Task: estimate the r2SCAN meta-GGA result for ZrSc₃Ag₄Ga₄ intermetallic in C2/m, monoclinic.
Answer: average distance between Sc and its 14 nearest neighbours 3.062 angstrom and average distance between Zr and its 14 nearest neighbours 3.038 angstrom

Q: What does r2SCAN meta-GGA give for YScW10 in C2/m?
A: The average distance between Sc and its 14 nearest neighbours is 2.983 angstrom and the average distance between Y and its 14 nearest neighbours is 3.003 angstrom.

Q: What does r2SCAN meta-GGA give for Sc2TiNb3Mo3Ga3 in Cmm2?
A: The average distance between Sc and its 14 nearest neighbours is 3.020 angstrom.